Computed values

RaBaHf2O6 (Fm-3m)
functional: HSE06 hybrid DFT
calculated electronic band gap: 5.19 eV

CsCl-type ScAs (Pm-3m)
functional: r2SCAN meta-GGA
E_f: -0.99 eV/atom
lab value: ScAs (NaCl structure, Fm-3m): formation enthalpy -65.2 kcal/mol

Mn2FeCl6 (#136)
functional: a study of an altermagnet's splitting in HSE06 (with r2SCAN+U+rVV10's k-mesh correction)
remark: from a coarse k-mesh
mean AM spin splitting at the HSE06 level: 0.105 eV

SrS·2H2O (P4mm)
functional: r2SCAN+rVV10
mass density: 2.89 g/cm^3
energy above the convex hull of competing phases: 12 meV atom⁻¹
cohesive energy: 3.92 eV/atom

MnRh2TiTe2 (#122)
functional: r2SCAN meta-GGA
net magnetization: 0.00 Bohr magnetons per atom

Rb2MnVF6 (#187)
functional: r2SCAN+U
E_f: -3.02 eV/atom

LiZnFeF6 (#113)
functional: r2SCAN+U
mass density: 4.04 g/cm^3
energy above the convex hull of competing phases: 23 meV atom⁻¹

Cu2Ti2O5 (#12)
functional: HSE06 hybrid DFT
E_f: -2.28 eV/atom

Ca2LaRu (#62)
functional: r2SCAN meta-GGA
mass density: 4.25 g/cm^3
cohesive energy: 3.75 eV/atom

IrBe2 (#62)
functional: DFT (PBE)
cell volume per atom: 10.1 Å³ per atom

Y2Ni2Ge (Immm)
functional: r2SCAN meta-GGA
bulk modulus B: 105 GPa

MgMnO3 (R-3)
functional: r2SCAN+U
mass density: 4.37 g/cm^3
energy above the convex hull of competing phases: -17 meV atom⁻¹